DFT results

formula & space group & case & method & remark & result \\
\hline
MgLa$_{2}$Y (1 1 0) & P4mm & 10.4 Å film & HSE & - & calculated band gap 0.0 eV \\
Rb$_{2}$TeBr$_{6}$ (1 0 1) & I4/m & 12.4 Å film & HSEsol & doubtful: it includes the strain energy of another functional's geometry & surface energy 0.0 J/m2 \\
AgInSn$_{2}$ & P4/mmm & Pb substituting for Ag, 1 in 9 & GGA-PBEsol & - & density of states within about 0.4 eV of the Fermi level 0.404 states/eV per atom \\
MgRhSb & F$\bar{4}$3m & Sn substituting for Mg, 1 in 8 & AM05 & - & density of states within about 0.4 eV of the Fermi level 0.569 states/eV per atom \\
Au$_{2}$GaSb (1 1 0) & I$\bar{4}$2d & 6.4 Å film & HSE & doubtful: the cell's symmetry or starting geometry may have kept it from a lower structure & work function 4.7 eV \\
BaCu$_{2}$Al (0 1 0) & Pmmn & 13.9 Å film & r²SCAN & - & calculated band gap 0.0 eV \\
W$_{3}$S$_{4}$Te$_{2}$ & Cm & Mo substituting for W (next to 5 S and 1 Te), 1 in 9 & DFT-LDA & - & calculated widest gap near the Fermi level 0.776 eV; calculated gap between filled and empty levels 0.776 eV \\
TaNb$_{2}$Ag$_{6}$ & R$\bar{3}$m & - & HSE & - & energy of formation 0.3 eV/atom \\
HfAu$_{5}$ (1 1 0) & C2/m & 14.4 Å film & HSE & doubtful: it includes the strain energy of another functional's geometry & surface energy 1.3 J/m2 \\
LiInMn$_{4}$Rh$_{6}$ & I4/mmm & - & optB88-vdW & doubtful: it includes the strain energy of another functional's geometry & energy of mixing from InMn2Rh3 and LiMn2Rh3 in the P4/mmm structure -26.19 meV/atom \\
In$_{5}$GaAs$_{5}$Sb & Cm & S substituting for As (site 1 of 5), 1 in 15 & HSE & doubtful & substitution energy 0.4 eV \\
Hf5CN4 & I4/mmm & (110) surface, 9.0 Å film & GGA-PBEsol & - & calculated band gap 0.0 eV \\
SrFe$_{2}$ZrO$_{6}$ (0 1 0) & Pmn2$_{1}$ & 11.0 Å film & r²SCAN & not the ground state & density of states within about 0.2 eV of the Fermi level 0.264 states/eV per atom; spin polarisation near the Fermi level -6.54 %; largest spin moment on one atom 3.876 μB \\
Sn$_{2}$HgBi$_{2}$ (0 0 1) & P$\bar{1}$ & 11.5 Å film & DFT-LDA & - & density of states within about 0.2 eV of the Fermi level 0.567 states/eV per atom \\
Mo$_{2}$Te$_{2}$SeS & - & two-dimensional (2D) nanosheet & WC & doubtful: it includes the strain energy of another functional's geometry & energy of mixing from Mo2SeS3 and Mo2Te3Se as such sheets 0.079 meV/atom \\
Ca$_{2}$Rh$_{4}$NiB$_{4}$ & Fmmm & Zr substituting for Ca, 1 in 8 & GGA-PBEsol & - & substitution energy 0.3 eV \\
InAl$_{2}$P$_{3}$ & R3 & - & Hartree-Fock & - & calculated widest gap near the Fermi level 7.962 eV; calculated gap between filled and empty levels 7.962 eV \\
Ru3PtAl4 & Pmmm & Zn substituting for Al (next to 6 Al and 8 Ru), 1 in 16 & r2SCAN+SOC & doubtful: it includes the strain energy of another functional's geometry & substitution energy 1.8 eV \\
TaAsTe & Immm & - & GGA-PBEsol & - & lowest optical phonon at the zone centre (negative if imaginary) 71.84 cm⁻¹ \\
NaIrS$_{2}$ (11$\bar{2}$0) & P$\bar{3}$m1 & 7.3 Å film & SCAN+rVV10 & - & electron affinity 4.1 eV \\
RhInBi & F$\bar{4}$3m & Cu substituting for Rh, 1 in 8 & DFT-LDA & - & density of states within about 0.4 eV of the Fermi level 0.445 states/eV per atom \\
AgBO$_{2}$ & C2/c & - & GGA-PBEsol & - & bulk modulus 82 GPa \\
Bi$_{2}$S$_{3}$ & P$\bar{1}$ & neutral Bi vacancy (site 3 of 3), 30-atom cell & r²SCAN & - & mean outward shift of the defect site's first shell of neighbours 0.219 Å; largest shift of a host atom 1.193 Å \\
Ta2AgF12 & P-1 & O substituting for F (site 4 of 6), 1 in 24 & HSE06+D3(BJ) & doubtful: it includes the strain energy of another functional's geometry & substitution energy 2.7 eV \\